{"formula": "YZr₂Al intermetallic", "sg": "P4/mmm", "xc": "GGA-PBEsol", "near-Fermi-level density of states (DOS, window half-width ≈ 0.2 eV) [states/eV per atom]": 0.789, "Hill shear modulus [GPa]": 48.71, "E_VRH [GPa]": 122.5, "elastic stiffness coefficient c11 [GPa]": 133.1, "elastic stiffness coefficient c12 [GPa]": 72.40, "elastic stiffness coefficient c13 [GPa]": 56.85}
{"formula": "ScAuZnIn intermetallic", "sg": "F4̄3m", "xc": "WC", "near-Fermi-level density of states (DOS, window half-width ≈ 0.2 eV) [states/eV per atom]": 0.337, "average Fermi velocity [10⁵ m/s]": 7.684}
{"formula": "Sn₃SiGe₄", "sg": "Cm", "case": "P = 1.5 GPa", "xc": "SCAN", "near-Fermi-level density of states (DOS, window half-width ≈ 0.2 eV) [states/eV per atom]": 0.085}
{"formula": "Y2RuPtZn", "sg": "Imm2", "xc": "r²SCAN", "near-Fermi-level density of states (DOS, window half-width ≈ 0.2 eV) [states/eV per atom]": 0.494}